crystal, system, method, remark, ¹¹⁵In isotropic hyperfine coupling constant [MHz], ¹¹⁵In hyperfine coupling tensor principal component (smallest in magnitude) [MHz], middle eigenvalue of the In-115 hyperfine matrix (ordered by magnitude) [MHz], largest-magnitude principal value of the ¹¹⁵In hyperfine tensor [MHz]
"InGaZnO4 (amorphous, low density, 5.24 g/cm³)", "In atom (neighbours O at 2.13, 2.14, 2.19 and 2.26 Å; nearest metal Zn at 2.84 Å; 2.88 Å from the defect) with the most spin in its sphere at an O vacancy holding one H (charge 0; as H on metal; the missing O was bonded to 2 In and 1 Ga; nearest metals Ga at 2.0 Å, In at 2.3 Å, In at 2.9 Å, Ga at 3.0 Å and In at 3.5 Å)", LAK on r²SCAN geometries, not checked against measurements; a learned potential made the glass; it may ionize in a larger cell; the isotropic part lacks core polarization; this form is never the stable one in HSE06, 4556, 4470, 4477, 4722